Simulation summary

orthorhombic C6H4F2O (difluorophenol) (space group P212121) was studied in r2SCAN+rVV10, where its ΔH_f equals -0.49 eV/atom. Within r2SCAN+rVV10, tetragonal Cs4USe4 (space group I-42m) is found to have a ΔH_f of -1.41 eV/atom.